SiFN(CH3)2 adsorbed on Si/Ti-terminated Ti5Si3(0001) by rev-vdW-DF2 (remark: this method missed its lab check; the program warned about an electronic state) => E_form relative to CH4, NH3, SiH4, HF and H2 gases -1.87 eV
MoHCp2Cl adsorbed on Mo(110) by RPBE//rev-vdW-DF2 (remark: the same calculation in rev-vdW-DF2 missed its lab check; an adsorbate's ring lies on the surface, and has nearly left its metal; some starts fell apart, so it may be short-lived) => formation energy relative to Mo(s), CH4(g), HCl(g) and H2(g) 10.19 eV
atomic Ir adsorbed on Ir(111) precovered with 5.8 N per nm², 1.03 nm² cell by RPBE//rev-vdW-DF2 (remark: the same calculation in rev-vdW-DF2 missed its lab check on clean surfaces) => formation energy relative to the Ir bulk phase 1.80 eV, adsorption energy difference from the bare surface (positive if weaker) 0.09 eV
interstitial F in amorphous Ga-Zn oxide (Ga:Zn = 1:1), mean over sites, Fermi level at the conduction band minimum, against ½F2 by DD-PBE0 (remark: a learned potential made the glass; not checked against measurements) => defect formation energy E^f[X^q] for q = -1 -4.27 eV